First-principles data

compound & space group & system & functional & remark & defect formation energy [eV] \\
\hline
BaCa3Pd & Pm-3m & neutral Ca-on-Ba antisite, 35-atom cell, from the pure elements & GAM & doubtful: it includes the strain energy of another functional's geometry & 0.01 \\